{"formula": "In2Pd7Sr3", "sg": "C2/m", "xc": "r2SCAN meta-GGA", "density of states N(E) averaged over approximately EF ± 0.4 eV [states/eV per atom]": 0.411}
{"formula": "Ti3VC3N", "sg": "R3m", "xc": "DFT (PBEsol)", "density of states N(E) averaged over approximately EF ± 0.4 eV [states/eV per atom]": 0.334}
{"formula": "ordered RbNa0.5Li0.5Te", "sg": "P-4m2", "xc": "DFT-LDA", "volume per atom [Å³ per atom]": 32.2}
{"formula": "(110)-oriented NbTa2ZrN4 surface", "sg": "P4mm", "case": "film 4.4 angstroms in thickness", "xc": "r²SCAN+D3(BJ)-ATM+SOC", "density of states N(E) averaged over approximately EF ± 0.2 eV [states/eV per atom]": 0.500}
{"formula": "Sn2Hf3Se5Te5", "sg": "P1", "xc": "vdW-DF3-opt2", "density of states N(E) averaged over approximately EF ± 0.4 eV [states/eV per atom]": 0.252}
{"formula": "ZrGeO4", "sg": "C2/c", "case": "Bi substituting for Ge, 1 in 4", "xc": "HSE06 hybrid DFT", "calculated widest band gap in the vicinity of the Fermi level [eV]": 2.438, "calculated energy of the lowest unoccupied state relative to the highest occupied state [eV]": 0.948, "total magnetic moment per cell [μ_B]": 1, "highest spin magnetic moment among all atomic sites [μ_B]": 0.208}
{"formula": "Fe3Ti2Sc", "sg": "P4/mmm", "xc": "DFT (PBEsol)", "B0 [GPa]": 177}
{"formula": "alpha-Zn3P2", "sg": "P4_2/nmc", "case": "Co at the Zn position (site 2 of 3), on 1 of 24 sublattice sites", "xc": "r2SCAN meta-GGA", "calculated widest band gap in the vicinity of the Fermi level [eV]": 0.217, "calculated energy of the lowest unoccupied state relative to the highest occupied state [eV]": 0.217, "experiment": "undoped Zn3P2 (P42/nmc): band gap 1.5 eV (300 K, direct)"}